Simulation summary

zirconium trialuminide (#139), isolated 1.27 nm thick (110) slab, D023 structure, 9 atomic layers, both faces Al-terminated, 300 K, current along [1-10] / PBEsol + non-self-consistent spin-orbit coupling on rescaled r2SCAN geometries (remark: not checked against measurements) / ballistic conductance per unit width: 3.96 G₀/nm / ballistic conductance normalised to cross-sectional area: 0.242 ×10¹⁵ S/m² / ballistic conductance per unit area relative to bulk: 0.556 / conductivity relative to bulk at the same constant relaxation time: 0.309
Rh (Fm-3m), free-standing 3.08 nm thick (111) film, 14 atomic layers, with 8 O atoms/nm² adsorbed in an ordered layer on the top face, 300 K, current along [1-21] / RPBE on rescaled r2SCAN geometries (remark: not checked against measurements) / ballistic electrical conductance per unit width with a rigid -0.2 eV shift of the Fermi level: 63.9 G₀/nm / ballistic electrical conductance per unit width with a rigid -0.1 eV shift of the Fermi level: 64.1 G₀/nm / ballistic electrical conductance per unit width with a rigid +0.1 eV shift of the Fermi level: 61.0 G₀/nm / ballistic electrical conductance per unit width with a rigid +0.2 eV shift of the Fermi level: 61.8 G₀/nm
niobium metal (#229), isolated 1.17 nm thick (110) slab, 5 atomic layers, with 6.4 F atoms/nm² adsorbed in an ordered layer on the top face, 300 K, current along [001] / PBEsol on rescaled r2SCAN geometries (remark: not checked against measurements) / ballistic electrical conductance per unit width with a rigid -0.2 eV shift of the Fermi level: 23.2 G₀/nm / ballistic electrical conductance per unit width with a rigid -0.1 eV shift of the Fermi level: 21.9 G₀/nm / ballistic electrical conductance per unit width with a rigid +0.1 eV shift of the Fermi level: 20.4 G₀/nm / ballistic electrical conductance per unit width with a rigid +0.2 eV shift of the Fermi level: 19.1 G₀/nm
platinum monosilicide (#62), isolated 1.45 nm thick (010) slab, 8 atomic layers, 300 K, current along [001] / PBEsol on rescaled r2SCAN geometries (remark: not checked against measurements) / ballistic conductance per unit width: 6.37 G₀/nm / ballistic conductance normalised to cross-sectional area: 0.343 ×10¹⁵ S/m² / ballistic conductance per unit area relative to bulk: 0.862 / conductivity relative to bulk at the same constant relaxation time: 0.484
Pd2Al3 (#164), isolated 1.48 nm thick (11-20) slab, 7 atomic layers, 300 K, current along [1-100] / RPBE on rescaled r2SCAN geometries (remark: not checked against measurements) / ballistic conductance per unit width: 10.4 G₀/nm / ballistic conductance normalised to cross-sectional area: 0.539 ×10¹⁵ S/m² / ballistic conductance per unit area relative to bulk: 0.963 / conductivity relative to bulk at the same constant relaxation time: 0.627
tantalum disilicide (#180), isolated 0.66 nm thick (0001) slab, 3 atomic layers, 300 K, current along [11-20] / PBEsol on rescaled r2SCAN geometries (remark: not checked against measurements) / ballistic conductance per unit width: 6.51 G₀/nm / ballistic conductance normalised to cross-sectional area: 0.772 ×10¹⁵ S/m² / ballistic conductance per unit area relative to bulk: 2.06 / conductivity relative to bulk at the same constant relaxation time: 1.91
dimolybdenum nitride (#141), isolated 1.19 nm thick (001) slab, 18 atomic layers, 300 K, current along the more conductive in-plane <100> axis / DFT-r2SCAN (remark: not checked against measurements) / ballistic conductance per unit width: 9.89 G₀/nm / ballistic conductance normalised to cross-sectional area: 0.644 ×10¹⁵ S/m² / ballistic conductance per unit area relative to bulk: 0.699 / conductivity relative to bulk at the same constant relaxation time: 0.752
Pt2Al3 (P-3m1), free-standing 0.44 nm thick (10-10) film, 4 atomic layers, both faces Al-terminated, 300 K, current along [0001] / RPBE on rescaled r2SCAN geometries (remark: not checked against measurements) / ballistic electrical conductance per unit width with a rigid -0.2 eV shift of the Fermi level: 0.750 G₀/nm / ballistic electrical conductance per unit width with a rigid -0.1 eV shift of the Fermi level: 0.606 G₀/nm / ballistic electrical conductance per unit width with a rigid +0.1 eV shift of the Fermi level: 0.915 G₀/nm / ballistic electrical conductance per unit width with a rigid +0.2 eV shift of the Fermi level: 0.887 G₀/nm
nickel (#225), isolated 3 nm thick (111) slab, 15 atomic layers, 300 K, current along [1-21] / RPBE on rescaled PBEsol geometries (remark: not checked against measurements) / ballistic conductance per unit width: 57.3 G₀/nm / ballistic conductance normalised to cross-sectional area: 1.44 ×10¹⁵ S/m² / ballistic conductance per unit area relative to bulk: 0.834 / conductivity relative to bulk at the same constant relaxation time: 0.846 / majority-spin ballistic conductance fraction G_maj/(G_maj + G_min): 32 %
triniobium aluminide (#223), isolated 1.09 nm thick (111) slab, 15 atomic layers, both faces Al-terminated, 300 K, current along [10-1] / PBEsol + non-self-consistent spin-orbit coupling on rescaled r2SCAN geometries (remark: not checked against measurements) / ballistic electrical conductance per unit width with a rigid -0.2 eV shift of the Fermi level: 3.86 G₀/nm / ballistic electrical conductance per unit width with a rigid -0.1 eV shift of the Fermi level: 3.61 G₀/nm / ballistic electrical conductance per unit width with a rigid +0.1 eV shift of the Fermi level: 2.47 G₀/nm / ballistic electrical conductance per unit width with a rigid +0.2 eV shift of the Fermi level: 2.47 G₀/nm
tantalum metal (#229), isolated 2.96 nm thick (111) slab, 31 atomic layers, 300 K, current along [1-21] / PBEsol + non-self-consistent spin-orbit coupling on rescaled r2SCAN geometries (remark: not checked against measurements; functionals differ widely on its moments) / ballistic conductance per unit width: 29.6 G₀/nm / ballistic conductance normalised to cross-sectional area: 0.780 ×10¹⁵ S/m² / ballistic conductance per unit area relative to bulk: 0.429 / conductivity relative to bulk at the same constant relaxation time: 0.202
OsSi (Pm-3m), free-standing 0.42 nm thick (111) film, 5 atomic layers, both faces Si-terminated, 300 K, current along [10-1] / RPBE on rescaled r2SCAN geometries (remark: not checked against measurements) / ballistic conductance per unit width: 4.69 G₀/nm / ballistic conductance normalised to cross-sectional area: 0.848 ×10¹⁵ S/m² / ballistic conductance per unit area relative to bulk: 1.77 / conductivity relative to bulk at the same constant relaxation time: 0.971